Relaxed structures from a DFT study of interstitial P in BiSbTe3 (P2/m)

They can include metastable forms and reference structures, such as a clean host or a free molecule. Learned potentials proposed many of the starting structures, and made any amorphous part.

A periodic cell (Bi20PSb20Te60, charge +3), relaxed in r2SCAN+rVV10:
101
Lattice="10.0357 4.3389 -10.3972 -2.5098 13.0166 10.3928 12.5419 4.3389 10.384" pbc="T T T"
Te 9.994 4.356 -10.335
Te 7.558 4.327 -6.68
Te 11.199 6.482 -6.604
Te 6.31 6.478 -3.762
Te 13.855 6.543 -3.779
Te 9.953 4.32 -3.726
Te 9.923 8.665 -3.657
Bi 5.019 4.261 -2.095
Sb 16.296 6.55 -2.076
Sb 8.743 6.432 -2.016
Bi 12.523 8.684 -2.019
Sb 8.625 10.632 -1.863
Te 3.758 2.14 0.01
Te 7.497 4.324 -0.009
Te 3.762 6.441 0.009
Te 11.272 6.497 -0.027
Te 7.503 8.648 -0.044
Te 15.046 8.68 -0.018
Te 11.275 10.841 0.015
Te 7.491 12.979 0.053
Te 11.29 15.161 0.064
Bi 2.519 8.485 1.88
Bi 2.481 4.257 2.04
Bi 9.989 4.324 1.972
Sb 13.798 6.514 1.961
Bi 10.037 8.655 2.018
Bi 17.516 8.707 2.016
Sb 13.793 10.822 1.969
Bi 17.564 13.008 2.029
Sb 13.803 15.154 2.049
Sb 6.268 6.387 2.064
Sb 6.224 10.791 2.07
Sb 21.294 10.821 2.068
Bi 10.006 12.96 2.087
Sb 6.289 15.171 2.055
Bi 10.025 17.327 2.072
Te 5.058 4.288 3.709
Te 1.181 6.465 3.731
Te 8.725 6.465 3.745
Te 16.225 6.509 3.713
Te 5.035 8.611 3.671
Te 12.598 8.643 3.665
Te 16.222 10.845 3.739
Te 5.041 12.988 3.687
Te 12.604 12.977 3.701
Te 20.113 13.028 3.694
Te 16.249 15.175 3.746
Te 12.616 17.34 3.71
Te 8.679 10.782 3.777
Te 8.709 15.156 3.79
Te 11.353 6.543 6.65
Te 3.846 10.827 6.65
Te 11.338 10.843 6.593
Te 14.965 13.031 6.645
Te 3.811 15.128 6.625
Te 11.351 15.199 6.594
Te 7.473 4.361 6.681
Te 3.817 6.518 6.65
Te 7.427 8.679 6.681
Te 14.953 8.657 6.701
Te 7.433 13.016 6.669
Te 18.847 15.136 6.673
Te 14.997 17.374 6.679
Te -0.087 8.792 6.785
Bi 10.059 4.389 8.327
Bi 9.972 8.698 8.339
Sb 13.755 10.88 8.31
Bi 10.03 13.017 8.292
Bi 17.501 12.978 8.33
Sb 6.238 15.161 8.343
Bi 10.033 17.363 8.302
Sb 6.244 6.509 8.409
Bi 2.605 8.682 8.407
Sb 6.282 10.834 8.401
Bi 2.571 12.926 8.42
Sb 13.776 15.2 8.358
Bi 17.537 17.32 8.373
Sb 13.673 6.675 8.543
Sb -1.361 10.814 8.745
Te 12.533 8.657 10.33
Te 12.529 12.982 10.326
Te 8.766 15.175 10.344
Te 12.526 17.355 10.346
Te 8.773 6.514 10.38
Te 5.014 8.673 10.383
Te 8.78 10.848 10.367
Te 5.006 12.998 10.391
Te 16.28 15.157 10.376
Te 16.316 19.544 10.391
Sb 11.27 15.224 12.123
Bi 15.088 17.506 12.284
Sb 11.262 10.895 12.435
Bi 7.488 13.005 12.397
Sb 3.772 15.129 12.378
Te 10.075 12.998 14.019
Te 13.761 15.164 13.992
Te 10.109 17.302 13.973
Te 6.215 15.165 14.115
P 11.918 15.174 15.732
Te 8.866 15.171 17.125
Te 12.478 17.216 17.149

A periodic cell (Bi20PSb20Te60, charge +3), relaxed in r2SCAN+rVV10:
101
Lattice="10.0357 4.3389 -10.3972 -2.5098 13.0166 10.3928 12.5419 4.3389 10.384" pbc="T T T"
Te 10.043 4.379 -10.341
Te 7.608 4.333 -6.663
Te 11.23 6.509 -6.602
Te 6.352 6.507 -3.75
Te 13.886 6.569 -3.786
Te 9.956 4.379 -3.711
Te 9.971 8.71 -3.678
Sb 16.344 6.559 -2.074
Bi 5.01 4.348 -2.034
Sb 8.781 6.537 -1.974
Bi 12.539 8.704 -2.033
Sb 8.786 10.842 -1.966
Te 3.753 2.171 0.014
Te 7.516 4.349 0.005
Te 3.763 6.496 0.004
Te 11.3 6.52 -0.023
Te 7.523 8.681 0.017
Te 15.081 8.725 0.015
Te 11.313 10.871 0.01
Te 7.535 13.017 0.039
Te 11.295 15.201 0.038
Sb 13.949 6.74 1.842
Bi 9.938 4.342 1.983
Sb 6.283 6.52 1.963
Bi 10.043 8.683 2.005
Bi 17.62 8.736 2.037
Sb 13.831 10.94 2
Sb 6.288 15.189 2.007
Sb 13.829 15.221 2.036
Bi 2.56 4.317 2.057
Bi 2.48 8.624 2.068
Sb 6.27 10.82 2.076
Sb 21.357 10.82 2.052
Bi 10.034 13.016 2.074
Bi 17.55 13.102 2.09
Bi 10.037 17.364 2.084
Te 12.655 8.706 3.638
Te 5.111 4.34 3.703
Te 8.717 6.513 3.728
Te 16.271 6.573 3.694
Te 5.062 8.662 3.71
Te 5.069 13.014 3.703
Te 12.626 13.045 3.714
Te 20.16 13.027 3.685
Te 12.628 17.361 3.716
Te 1.189 6.468 3.76
Te 8.716 10.823 3.769
Te 16.262 10.885 3.755
Te 8.707 15.181 3.773
Te 16.247 15.255 3.766
Te 3.818 6.556 6.646
Te 11.357 6.557 6.643
Te 11.381 10.89 6.589
Te 3.808 15.202 6.634
Te 11.35 15.207 6.596
Te 7.491 4.415 6.718
Te 7.485 8.744 6.676
Te 15.001 8.675 6.67
Te 3.825 10.877 6.659
Te 7.449 13.042 6.668
Te 15.011 13.023 6.673
Te 18.891 15.186 6.671
Te 15.016 17.375 6.704
Te -0.074 8.725 6.808
Sb 13.814 6.474 8.317
Sb 6.276 6.634 8.328
Bi 10.07 8.769 8.332
Sb 13.822 10.863 8.308
Bi 10.029 13.046 8.322
Sb 6.253 15.215 8.33
Sb 13.771 15.191 8.337
Bi 10.048 17.404 8.295
Bi 2.545 8.701 8.408
Sb 6.261 10.906 8.399
Bi 2.54 13.033 8.381
Bi 17.594 12.981 8.358
Bi 10.006 4.545 8.511
Bi 17.501 17.194 8.49
Sb -1.239 10.816 8.654
Te 12.569 13.001 10.336
Te 8.774 15.211 10.321
Te 12.568 17.393 10.323
Te 8.779 6.594 10.378
Te 5.046 8.711 10.401
Te 12.549 8.699 10.444
Te 8.789 10.879 10.388
Te 5.023 13.041 10.393
Te 16.284 15.16 10.386
Te 16.324 19.57 10.374
Sb 11.391 15.218 12.032
Sb 11.406 10.672 12.255
Bi 7.457 13.111 12.365
Sb 3.74 15.203 12.377
Bi 15.073 17.397 12.392
Te 10.084 13.161 14.024
Te 13.722 15.209 14.034
Te 10.106 17.258 14.005
Te 6.173 15.213 14.132
P 10.619 15.217 15.433
Te 12.501 17.377 17.136
Te 8.789 15.205 17.178

A periodic cell (Bi10PSb10Te30, charge +3), relaxed in r2SCAN+rVV10 with forces of up to 0.15 eV/Å left:
51
Lattice="-7.5259 8.6777 0.0044 5.0161 4.3389 10.3884 2.5098 8.6777 -10.3928" pbc="T T T"
Sb 1.203 10.78 -8.435
Bi -2.435 13.068 -8.262
Te 0.075 8.676 -6.699
Te 3.739 10.686 -6.723
Te 0.162 12.972 -6.691
Te -3.809 15.312 -6.676
P -2.425 17.342 -5.215
Te -1.157 6.509 -3.806
Te -1.206 10.892 -3.78
Te -5.142 13.02 -3.708
Te 2.35 13.052 -3.715
Te -1.213 15.344 -3.683
Te -1.191 19.4 -3.726
Te 2.593 8.732 -3.598
Bi -2.438 8.666 -2.086
Sb -6.303 10.776 -2.078
Bi -2.588 13.015 -2.058
Bi 4.93 12.966 -2.137
Sb 1.25 6.48 -1.961
Sb 1.179 10.893 -1.973
Sb 1.329 15.256 -1.966
Bi -2.487 17.404 -1.688
Te -3.708 6.437 -0.091
Te -3.744 10.889 -0.072
Te 7.414 13.014 -0.088
Te 0.037 4.383 -0.013
Te -0.001 8.676 -0.008
Te -0.039 12.971 0.035
Te 3.763 15.178 -0.015
Te 3.75 6.47 0.057
Te 3.709 10.915 0.081
Te 0.11 17.359 0.061
Bi -5.054 8.623 1.668
Sb -1.168 6.417 1.945
Sb -1.23 10.926 1.942
Sb 6.173 10.894 1.938
Bi 2.578 4.329 2.06
Bi 2.44 8.684 2.076
Bi 2.426 13.064 2.115
Sb -1.216 15.254 2.053
Te -2.621 8.619 3.591
Te 5.095 8.708 3.682
Te -2.375 13.024 3.701
Te 1.205 6.458 3.77
Te 1.16 10.849 3.792
Te 1.224 15.268 3.822
Te 3.792 6.426 6.555
Te -0.066 8.673 6.693
Te -0.076 12.99 6.687
Bi 2.609 8.638 8.268
Sb -1.157 10.799 8.438

A periodic cell (Bi20PSb20Te60, charge +3), relaxed in r2SCAN+rVV10:
101
Lattice="10.0357 4.3389 -10.3972 -2.5098 13.0166 10.3928 12.5419 4.3389 10.384" pbc="T T T"
Te 7.584 4.324 -6.681
Te 11.212 6.458 -6.624
Te 13.868 6.548 -3.797
Te 9.957 4.391 -3.702
Te 6.304 6.559 -3.711
Te 9.973 8.716 -3.668
Bi 5.006 4.311 -2.053
Sb 16.302 6.575 -2.088
Sb 8.745 6.553 -1.973
Bi 12.561 8.689 -2.025
Sb 8.912 10.877 -1.903
Te 3.739 2.165 -0.024
Te 7.509 4.35 -0.028
Te 3.73 6.488 -0.016
Te 11.291 6.529 -0.007
Te 7.514 8.697 0.012
Te 15.062 8.702 -0.008
Te 11.294 10.862 -0.012
Te 11.278 15.176 -0.014
Te 7.517 17.327 0.007
Te 7.568 13.019 0.051
Bi 10.004 4.357 1.99
Sb 6.296 6.508 1.978
Sb 13.786 6.578 1.991
Bi 10.007 8.678 2.022
Sb 21.334 10.765 1.988
Sb 13.844 10.861 2.007
Bi 17.524 13.087 2.047
Sb 6.298 15.181 2.014
Sb 13.789 15.201 1.984
Bi 10.026 17.33 2.023
Bi 2.496 4.245 2.087
Bi 2.416 8.63 2.085
Bi 17.511 8.703 2.096
Sb 6.262 10.813 2.078
Bi 10.029 13.01 2.107
Te 20.139 12.964 3.642
Te 5.099 4.31 3.665
Te 1.151 6.433 3.742
Te 8.701 6.494 3.734
Te 5.048 8.64 3.699
Te 12.594 8.699 3.684
Te 5.084 13.006 3.733
Te 12.64 13.028 3.701
Te 16.218 15.233 3.682
Te 12.623 17.354 3.653
Te 16.21 6.537 3.782
Te 8.714 10.826 3.791
Te 16.219 10.889 3.768
Te 8.716 15.189 3.776
Te 3.821 6.524 6.624
Te 11.327 6.463 6.616
Te 3.817 10.86 6.604
Te 11.335 10.868 6.602
Te 3.814 15.195 6.603
Te 11.355 15.216 6.627
Te 7.456 4.367 6.695
Te -0.036 8.682 6.728
Te 7.447 8.683 6.668
Te 14.959 8.675 6.684
Te 7.457 13.044 6.667
Te 14.952 13.01 6.734
Te 18.907 15.272 6.707
Te 15.011 17.361 6.767
Sb 13.792 6.448 8.281
Bi 10.03 8.688 8.284
Sb 6.257 10.86 8.337
Bi 2.503 13.021 8.303
Bi 10.031 13.043 8.33
Sb 6.249 15.215 8.342
Bi 10.028 17.404 8.306
Sb 6.211 6.547 8.396
Bi 2.567 8.688 8.359
Sb 13.721 10.854 8.381
Sb 13.738 15.167 8.413
Bi 9.943 4.444 8.497
Sb -1.18 10.764 8.506
Bi 17.434 12.9 8.502
Bi 17.473 17.341 8.675
Te 8.785 10.805 10.333
Te 4.98 13.015 10.333
Te 8.776 15.225 10.333
Te 8.774 6.503 10.353
Te 5.039 8.683 10.376
Te 12.527 8.657 10.415
Te 12.522 13.005 10.364
Te 12.538 17.375 10.422
Te 16.262 19.552 10.432
Te 16.257 15.169 10.461
Sb 11.33 10.634 12.243
Bi 7.483 13.056 12.206
Sb 3.751 15.193 12.301
Sb 11.338 15.4 12.254
Bi 15.042 17.372 12.504
Te 10.08 13.011 13.972
Te 6.191 15.151 14.04
Te 10.089 17.395 14.034
Te 13.68 15.193 14.129
P 8.269 12.976 15.709
Te 8.879 15.051 17.083
Te 12.452 17.332 17.067

A periodic cell (Bi10PSb10Te30, charge +2, atomic moments summing to 0.6 μB), relaxed in r2SCAN+rVV10 with forces of up to 0.27 eV/Å left:
51
Lattice="-7.5259 8.6777 0.0044 5.0161 4.3389 10.3884 2.5098 8.6777 -10.3928" pbc="T T T"
Sb 1.274 10.847 -8.473
Bi -2.438 13.023 -8.391
Te 0.084 8.668 -6.761
Te 3.715 10.741 -6.778
Te 0.133 13.001 -6.742
Te -3.776 15.255 -6.745
P -2.271 17.136 -5.196
Te -1.17 6.52 -3.867
Te -1.22 10.882 -3.847
Te -5.154 13.028 -3.78
Te 2.392 13.025 -3.782
Te 2.543 8.704 -3.674
Te -1.213 15.307 -3.728
Bi 4.967 12.985 -2.167
Bi -2.464 8.663 -2.139
Sb -6.334 10.804 -2.094
Sb 1.192 10.88 -2.062
Bi -2.647 12.965 -2.098
Sb 1.243 6.529 -2.046
Sb 1.402 15.254 -1.983
Bi -2.514 17.412 -1.755
Te 0.014 4.342 -0.074
Te -3.721 6.464 -0.123
Te -0.002 8.678 -0.076
Te -3.756 10.889 -0.111
Te 3.759 15.178 -0.094
Te 3.714 10.91 -0.013
Te -0.029 12.999 -0.027
Te -3.781 15.156 -0.015
Te 0.082 17.333 -0.024
Bi -5.064 8.622 1.683
Sb -1.217 6.448 1.883
Sb 6.193 10.887 1.911
Sb -1.217 10.964 1.891
Bi 2.524 4.34 2.014
Bi 2.43 8.689 2.005
Bi 2.446 13.06 2.037
Sb -1.222 15.245 1.951
Te -2.561 8.605 3.539
Te 5.091 8.708 3.614
Te -2.401 13.02 3.64
Te 1.184 6.489 3.71
Te 1.155 10.856 3.728
Te 1.225 15.251 3.732
Te 3.789 6.452 6.518
Te -0.062 8.684 6.627
Te -3.715 10.74 6.604
Te -0.092 13.003 6.624
Bi 2.595 8.672 8.234
Sb -1.214 10.832 8.325
Te 4.937 4.356 10.267

A periodic cell (Bi10PSb10Te30, charge -1), relaxed in r2SCAN+rVV10:
51
Lattice="-7.5259 8.6777 0.0044 5.0161 4.3389 10.3884 2.5098 8.6777 -10.3928" pbc="T T T"
Sb 1.217 10.805 -8.34
Bi -2.497 12.962 -8.327
Te 3.721 10.827 -6.672
Te 0.031 12.895 -6.65
Te 0.043 8.665 -6.609
Te -3.79 15.194 -6.599
Te 2.187 14.048 -4.097
Te -1.224 6.44 -3.734
Te -1.195 10.814 -3.73
P 2.832 11.717 -3.662
Te -5.115 12.974 -3.656
Te 2.327 8.503 -3.62
Te -1.262 15.226 -3.645
Bi 4.827 12.804 -2.179
Bi -2.488 8.61 -2
Sb 1.218 10.665 -1.96
Sb -6.353 10.788 -1.979
Bi -2.49 12.964 -1.996
Bi -2.548 17.322 -1.994
Sb 1.19 6.344 -1.941
Sb 1.143 15.348 -1.773
Te -3.748 6.45 0.048
Te -3.755 10.798 -0.004
Te 0.022 12.987 0.008
Te 7.454 12.992 0.031
Te 3.718 15.143 0.021
Te -3.759 15.167 -0.003
Te -0.057 4.248 0.061
Te -0.073 8.508 0.116
Te 3.77 10.869 0.067
Te -0.074 17.465 0.113
Bi 2.508 4.288 1.964
Sb -1.242 6.517 2.026
Bi -5.079 8.643 1.977
Bi 2.561 8.695 2.003
Sb -1.248 10.812 2.021
Sb -1.243 15.16 2.031
Sb 6.282 10.847 2.074
Bi 2.491 12.995 2.092
Te 1.342 6.529 3.651
Te 5.106 8.629 3.731
Te -2.445 8.653 3.7
Te -2.442 12.951 3.696
Te 1.188 10.784 3.804
Te 1.183 15.171 3.791
Te 3.814 6.458 6.63
Te -3.607 10.773 6.666
Te -0.088 13.005 6.736
Te -0.133 8.763 6.815
Bi 2.499 8.579 8.368
Sb -1.269 10.909 8.5

A periodic cell (Bi10PSb10Te30, charge +2, net moment 1 μB), relaxed in HSE06:
51
Lattice="-7.5259 8.6777 0.0044 5.0161 4.3389 10.3884 2.5098 8.6777 -10.3928" pbc="T T T"
Sb 1.222 10.819 -8.409
Bi -2.463 13.105 -8.297
Te 0.078 8.673 -6.701
Te 0.146 13.031 -6.723
Te 3.667 10.819 -6.628
Te -3.795 15.213 -6.627
Te -1.199 6.491 -3.768
Te -1.182 10.814 -3.754
Te 2.431 8.656 -3.686
Te -5.108 12.986 -3.698
Te 2.444 13.046 -3.665
Te -1.21 15.144 -3.75
Te -1.195 19.55 -3.602
Sb 1.257 6.469 -2.07
Sb 1.23 15.153 -2.08
Bi -2.447 8.671 -2.045
Sb 1.273 10.844 -1.987
Sb -6.293 10.901 -1.987
Bi -2.492 12.956 -2.035
Bi 4.994 13.183 -1.931
Bi -2.596 17.157 -1.943
Te 0.04 8.622 -0.055
Te -3.761 15.149 -0.057
Te 0.01 0.039 0.043
Te 0.016 4.32 0.013
Te -3.745 6.515 0.023
Te -3.767 10.826 -0.025
Te 3.779 10.849 -0.008
Te 0.019 13.015 -0.038
Te 3.764 15.193 -0.004
Te -0.018 17.315 0.088
Sb -1.167 10.786 1.688
Sb -1.145 6.408 1.974
Bi -5.031 8.713 2.04
Bi 2.543 8.689 1.994
Sb 6.283 10.93 2.012
Bi 2.487 12.996 2.004
Sb -1.07 15.428 1.957
Bi 2.385 4.243 2.067
Te -2.375 8.728 3.635
Te 1.163 10.81 3.633
Te -2.422 12.807 3.607
Te 1.205 6.495 3.726
Te 5.142 8.719 3.658
Te 1.242 15.214 3.739
P -1.854 10.873 5.089
Te 3.828 6.533 6.658
Te -0.086 8.745 6.784
Te -0.122 12.976 6.774
Bi 2.529 8.693 8.353
Sb -1.175 10.961 8.559

A periodic cell (Bi10PSb10Te30, net moment 1 μB), relaxed in HSE06:
51
Lattice="-7.5259 8.6777 0.0044 5.0161 4.3389 10.3884 2.5098 8.6777 -10.3928" pbc="T T T"
Te -4.998 17.349 -10.311
Sb 1.241 10.86 -8.297
Bi -2.517 12.999 -8.287
Te 0.043 8.605 -6.651
Te 3.74 10.845 -6.648
Te 0.009 12.888 -6.608
Te -3.846 15.201 -6.621
P 1.878 11.59 -4.272
Te 2.798 13.781 -3.795
Te -1.231 6.449 -3.694
Te -1.364 10.693 -3.678
Te -1.175 15.16 -3.664
Te 2.332 8.495 -3.599
Te -5.115 12.973 -3.623
Bi -2.576 8.555 -1.958
Sb 1.119 10.623 -2.041
Bi -2.493 12.973 -1.984
Bi -2.514 17.337 -1.975
Sb 1.198 6.351 -1.939
Sb -6.274 10.814 -1.912
Bi 5.143 13.051 -1.942
Sb 1.19 15.31 -1.814
Te 3.732 10.892 -0.094
Te -3.733 10.807 0.04
Te -0.001 12.967 0.018
Te -3.771 15.147 -0.003
Te -0.064 4.25 0.098
Te -3.832 6.426 0.081
Te -0.105 8.51 0.113
Te 3.74 15.182 0.077
Te -0.064 17.366 0.06
Bi 2.533 4.314 1.987
Sb -1.229 6.567 2.038
Bi 2.545 8.735 1.958
Sb -1.228 10.85 2.031
Sb -1.243 15.143 2.009
Bi -4.995 8.674 2.056
Sb 6.244 10.861 2.079
Bi 2.482 13.013 2.053
Te 1.289 6.582 3.619
Te 5.083 8.631 3.681
Te -2.41 8.667 3.722
Te 1.213 10.8 3.744
Te -2.432 12.963 3.692
Te 1.144 15.12 3.767
Te 3.894 6.538 6.71
Te -3.738 10.846 6.712
Te -0.13 8.717 6.828
Te -0.142 12.986 6.785
Bi 2.513 8.649 8.419
Sb -1.308 10.857 8.502

A periodic cell (Bi10PSb10Te30, charge +1, net moment 2 μB), relaxed in HSE06:
51
Lattice="-7.5259 8.6777 0.0044 5.0161 4.3389 10.3884 2.5098 8.6777 -10.3928" pbc="T T T"
Te 2.539 8.686 -10.291
Sb 1.246 10.828 -8.323
Bi -2.55 12.991 -8.28
Te 0.046 8.629 -6.658
Te 3.674 10.843 -6.571
Te 0.056 12.939 -6.622
Te -3.853 15.182 -6.626
P 1.87 11.695 -4.423
Te 2.812 13.806 -3.756
Te -1.232 6.454 -3.688
Te -1.367 10.696 -3.714
Te -1.225 19.514 -3.665
Te 2.352 8.434 -3.65
Te -5.108 12.969 -3.617
Te -1.174 15.151 -3.64
Sb 1.124 10.552 -2.175
Bi -2.581 8.558 -1.957
Bi -2.504 12.958 -1.968
Bi -2.523 17.327 -1.988
Sb 1.184 6.337 -1.926
Sb -6.264 10.813 -1.906
Bi 5.144 13.032 -1.907
Sb 1.142 15.296 -1.759
Te 3.726 10.878 -0.089
Te -0.052 8.578 0.044
Te 0.001 12.963 0.034
Te -3.781 15.115 0.028
Te -0.049 4.267 0.087
Te -3.819 6.472 0.096
Te -3.732 10.801 0.058
Te 3.753 15.193 0.081
Te -0.074 17.372 0.065
Bi 2.517 4.317 2.013
Sb -1.212 6.546 2.03
Bi 2.545 8.741 1.971
Bi 2.468 13.009 2.039
Sb -1.252 15.133 2.01
Bi -4.985 8.648 2.078
Sb -1.235 10.852 2.056
Sb 6.226 10.859 2.072
Te 1.285 6.59 3.632
Te -2.389 8.64 3.726
Te 5.094 8.647 3.683
Te -2.43 12.972 3.705
Te 1.223 10.817 3.753
Te 1.161 15.131 3.769
Te 3.896 6.525 6.719
Te -0.148 8.724 6.85
Te -0.141 12.987 6.784
Bi 2.506 8.629 8.394
Sb -1.296 10.868 8.495

A periodic cell (Bi10PSb10Te30, charge +3), relaxed in DD-RSH-CAM:
51
Lattice="-7.5259 8.6777 0.0044 5.0161 4.3389 10.3884 2.5098 8.6777 -10.3928" pbc="T T T"
Sb 1.323 10.85 -8.414
Bi -2.386 12.991 -8.422
Te 0.071 8.667 -6.755
Te 3.743 10.741 -6.775
Te 0.164 12.964 -6.741
Te -3.749 15.254 -6.74
P -2.235 16.814 -5.373
Te -1.179 6.523 -3.851
Te -1.245 10.886 -3.83
Te -5.173 13.038 -3.767
Te 2.392 13.059 -3.765
Te 2.492 8.706 -3.657
Te -1.188 15.243 -3.696
Bi 5.015 12.937 -2.27
Bi -2.486 8.651 -2.134
Sb -6.313 10.805 -2.147
Sb 1.149 10.857 -2.099
Bi -2.696 12.958 -2.076
Sb 1.243 6.576 -2.012
Sb 1.478 15.301 -1.943
Bi -2.49 17.408 -1.845
Te -3.709 6.457 -0.126
Te -0.01 8.679 -0.071
Te -3.752 10.89 -0.096
Te 3.753 15.167 -0.053
Te 0.011 4.35 -0.027
Te 3.755 6.519 -0.031
Te 3.737 10.916 0.005
Te -0.057 12.97 0.03
Te 0.083 17.369 -0.033
Bi -5.083 8.633 1.625
Sb 6.06 10.929 1.834
Sb -1.209 6.386 1.866
Sb -1.191 11.073 1.91
Bi 2.528 4.353 2.022
Bi 2.399 8.682 2.02
Sb -1.238 15.308 1.983
Bi 2.439 13.09 2.081
Te -2.653 8.514 3.574
Te 5.071 8.747 3.616
Te 1.178 6.476 3.714
Te -2.383 13.088 3.651
Te 1.219 15.289 3.746
Te 1.163 10.874 3.753
Te 3.816 6.469 6.487
Te -3.645 10.777 6.59
Te -0.098 13.025 6.617
Te -0.056 8.682 6.667
Bi 2.62 8.672 8.224
Sb -1.243 10.86 8.353
Te 4.918 4.35 10.248

A periodic cell (Bi10PSb10Te30, charge +2, net moment 1 μB), relaxed in DD-RSH-CAM with forces of up to 0.16 eV/Å left:
51
Lattice="-7.5259 8.6777 0.0044 5.0161 4.3389 10.3884 2.5098 8.6777 -10.3928" pbc="T T T"
Te 2.51 8.717 -10.343
Sb 1.224 10.824 -8.392
Bi -2.469 13.09 -8.29
Te 0.074 8.667 -6.674
Te 0.149 13.035 -6.704
Te 3.676 10.825 -6.601
Te -3.788 15.208 -6.596
Te -1.203 6.492 -3.792
Te -1.2 10.82 -3.785
Te -1.221 15.155 -3.78
Te 2.436 8.67 -3.708
Te -5.116 12.986 -3.715
Te 2.439 13.048 -3.688
Sb 1.258 6.476 -2.071
Bi -2.45 8.666 -2.059
Bi -2.493 12.964 -2.052
Sb 1.223 15.16 -2.081
Sb 1.27 10.843 -2.01
Sb -6.306 10.894 -2.005
Bi -2.575 17.182 -1.955
Bi 4.998 13.163 -1.95
Te 0.042 8.616 -0.06
Te -3.755 15.157 -0.053
Te 0.017 4.324 0.017
Te -3.739 6.515 0.027
Te -3.78 10.825 -0.032
Te 3.777 10.85 -0.008
Te 0.019 13.03 -0.045
Te 3.757 15.189 -0.001
Te -0.022 17.312 0.09
Sb -1.175 10.785 1.677
Sb -1.138 6.413 1.971
Bi 2.535 8.682 2.006
Sb 6.285 10.917 2.026
Bi 2.487 13.001 2.018
Sb -1.073 15.397 1.961
Bi 2.394 4.254 2.074
Bi -5.038 8.714 2.053
Te -2.36 8.735 3.645
Te -2.396 12.807 3.618
Te 5.139 8.695 3.676
Te 1.137 10.812 3.658
Te 1.21 6.5 3.763
Te 1.245 15.203 3.776
P -1.764 10.879 5.1
Te 3.814 6.524 6.617
Te -0.103 8.772 6.765
Te -3.689 10.872 6.76
Te -0.141 12.966 6.761
Bi 2.538 8.692 8.344
Sb -1.196 10.949 8.588

A periodic cell (Bi10PSb10Te30, charge +1), relaxed in DD-RSH-CAM:
51
Lattice="-7.5259 8.6777 0.0044 5.0161 4.3389 10.3884 2.5098 8.6777 -10.3928" pbc="T T T"
Te -4.992 17.353 -10.302
Sb 1.308 10.764 -8.297
Bi -2.683 12.968 -8.249
Te 0.061 8.652 -6.629
Te 3.801 10.787 -6.634
Te -3.833 15.194 -6.578
Te 0.147 12.823 -6.401
P 1.75 11.859 -4.634
Te -1.567 10.663 -3.817
Te 2.787 13.892 -3.788
Te -1.23 6.43 -3.719
Te 2.34 8.506 -3.737
Te -5.096 12.979 -3.626
Te -1.154 15.167 -3.617
Sb 0.937 10.674 -2.422
Bi -2.616 8.49 -1.959
Bi -2.535 12.98 -1.96
Bi -2.582 17.348 -2.021
Sb 1.188 6.362 -1.947
Sb -6.272 10.815 -1.903
Bi 5.135 13.025 -1.904
Sb 1.188 15.298 -1.751
Te -0.006 4.266 0.044
Te 3.78 10.884 -0.022
Te -3.76 15.148 0.008
Te -3.815 6.389 0.085
Te -0.056 8.577 0.078
Te -3.713 10.785 0.051
Te -0.007 12.97 0.069
Te 3.781 15.188 0.114
Te -0.052 17.384 0.137
Bi 2.544 4.273 1.981
Bi 2.559 8.757 2.007
Sb -1.284 15.105 2.006
Sb -1.11 6.637 2.058
Bi -4.947 8.607 2.092
Sb 6.195 10.848 2.067
Sb -1.216 10.863 2.071
Bi 2.473 13.024 2.068
Te 1.361 6.565 3.653
Te 5.073 8.649 3.717
Te -2.433 12.954 3.732
Te -2.373 8.651 3.766
Te 1.248 10.812 3.787
Te 1.111 15.113 3.815
Te 3.887 6.515 6.703
Te -3.735 10.845 6.712
Te -0.137 12.958 6.773
Te -0.118 8.7 6.862
Bi 2.524 8.622 8.421
Sb -1.281 10.843 8.511

A periodic cell (Bi10PSb10Te30, net moment 1 μB), relaxed in DD-RSH-CAM:
51
Lattice="-7.5259 8.6777 0.0044 5.0161 4.3389 10.3884 2.5098 8.6777 -10.3928" pbc="T T T"
Te -4.997 17.351 -10.309
Sb 1.248 10.851 -8.297
Bi -2.522 12.999 -8.274
Te 0.04 8.608 -6.626
Te 3.743 10.855 -6.614
Te 0.015 12.889 -6.588
Te -3.832 15.201 -6.598
P 1.876 11.573 -4.294
Te 2.795 13.781 -3.818
Te -1.234 6.447 -3.726
Te -1.362 10.7 -3.703
Te -1.181 15.161 -3.69
Te 2.331 8.517 -3.614
Te -5.115 12.975 -3.642
Bi -2.578 8.55 -1.972
Sb 1.114 10.64 -2.022
Bi -2.497 12.974 -1.997
Bi 5.137 13.059 -1.96
Bi -2.518 17.333 -1.991
Sb 1.195 6.358 -1.945
Sb -6.277 10.812 -1.918
Sb 1.189 15.298 -1.82
Te 3.735 10.893 -0.09
Te -3.731 10.804 0.037
Te 0.003 12.966 0.021
Te -3.774 15.155 0.002
Te -0.065 4.254 0.09
Te -3.832 6.422 0.08
Te -0.1 8.516 0.106
Te 3.741 15.187 0.077
Te -0.058 17.371 0.067
Bi 2.534 4.315 1.995
Bi 2.542 8.734 1.966
Sb -1.223 10.839 2.038
Sb -1.246 15.143 2.016
Sb -1.235 6.546 2.053
Bi -4.995 8.672 2.069
Sb 6.249 10.859 2.084
Bi 2.484 13.016 2.069
Te 1.297 6.577 3.643
Te 5.077 8.632 3.702
Te -2.413 8.657 3.742
Te -2.432 12.957 3.708
Te 1.226 10.797 3.768
Te 1.149 15.127 3.792
Te 3.885 6.546 6.685
Te -3.749 10.845 6.687
Te -0.123 8.708 6.811
Te -0.141 12.99 6.771
Bi 2.509 8.65 8.402
Sb -1.311 10.854 8.495
